We ran r2SCAN+rVV10 on the band of the antisymmetric Mo-Cl stretch of Cl bonded to Mo (the higher in wavenumber of 2 such; one mode per cell) at the reacting site after the step O-MoCl4* + SiH4 → O-MoHCl3* + SiH3Cl (earlier: MoCl5 binds at O-H and loses Cl as HCl) on OH-terminated α-cristobalite SiO2(101) with 4.9 single Si-OH groups per nm² (1.6 nm² cell) (remark: noisy force constants; the product may have lower forms) and found that its Cartesian interatomic force constant along the bond is 12.2 eV/Å².